Calculated properties

* hexagonal CaGaGe in P63/mmc, r2SCAN-optimized geometry: LAK + Boltzmann transport with a constant mean free path (remark: not checked against measurements) transverse orbital magnetoresistance Δρ/ρ at Bλ = 100 T nm (averaged over three axes) 1.2 %, transverse orbital magnetoresistance Δρ/ρ at Bλ = 1000 T nm (averaged over three axes) 50 %, three-axis-averaged longitudinal orbital magnetoresistance at Bλ = 100 T·nm 0.40 %, three-axis-averaged longitudinal orbital magnetoresistance at Bλ = 1000 T·nm 12 %
* elementary step Ru(PF3)5* → Ru(PF3)4* + PF3* on Ru(0001) at an O precoverage of 7.5 nm⁻², simulation cell of 1.59 nm² in the surface plane: rev-vdW-DF2 (remark: this method puts whole depositions too far uphill; an adsorbed state may be short-lived) ΔE_rxn (species adsorbed separately) -1.27 eV
* periodic anatase TiO2/ZrO2 (100) heterostructure, 1 and 1 cation planes in turn, stress-free, space group P21/m, the ideal anatase cell's axes, single domain at 0 K and fixed strain: DFT-LDA (remark: the same calculation in r2SCAN+rVV10 missed its lab check) smallest principal component of the static permittivity tensor 13.5, middle eigenvalue of the static dielectric tensor 30.1, largest principal static dielectric constant 38.5
* reaction Mo(CH2CHCH2)(Cp)* → Mo(Cp)* + CH2CHCH2* on Mo(321): optB88-vdW//rev-vdW-DF2 (remark: the same calculation in rev-vdW-DF2 missed its lab check) E_a from the adsorbed reactant 1.06 eV
* H/O/TiN(111) with a full O layer on the next-layer N sites and an H:O ratio of 1:3, H sitting on O, MoCl5 adsorbed, lateral cell area: 0.93 nm²: RPBE//r²SCAN+rVV10 (remark: not checked against measurements; includes a rearrangement of the surface) ΔE_ads for the molecularly adsorbed state (negative = stable) -0.93 eV
* Al+Ta co-substituted Hf0.5Zr0.5O2 with the tetragonal P42/nmc structure (cation-site fractions: 6.25% Al, 6.25% Ta), fully relaxed, single Hf14Zr14Al2Ta2O64 SQS: r²SCAN+rVV10 (remark: this method missed its lab check; the tetragonal cell is distorted, and is tetragonal only on average; functionals disagree widely) average clamped static dielectric constant 33.0, lowest eigenvalue of the clamped static dielectric tensor 17.1, second-largest principal static permittivity at constant strain 37.6, maximum principal value of the clamped static dielectric tensor (constant strain) 44.2
* self-trapped holes (a peroxide at charge +2) in amorphous In-Ga oxide (In:Ga = 3:1), charge +2, as a peroxide ion, with O bonded to In at 2.12 Å, In at 2.14 Å, and O bonded to In at 2.16 Å, In at 2.20 Å, In at 2.63 Å: DFT (r2SCAN) (remark: a learned potential made the glass) d(O–O) 1.514 Å, highest harmonic wavenumber of the defect with the host atoms frozen 845 cm-1, average net Bader charge on that O -0.72 e
* Si3N4 in non-crystalline form, reaction Si-N + NH3 → Si-NH2 + H-N of one molecule with one Si-N bond, scission of a representative 1.84 Å bond, with 4 N around the attacked silicon and 3 Si around the leaving nitrogen, whose other bonds lie 102° and 118° from it: r²SCAN on r²SCAN+rVV10 geometries (remark: barely checked against measurements; a learned potential made the glass; other bonds change too; probably about 0.2 eV too low, to judge by coupled cluster on molecules; the highest of 2 saddles; the molecule is no longer intact at the start; a higher saddle may lie on the way) activation energy E_a from the lowest-energy pre-reaction state at the bond 0.50 eV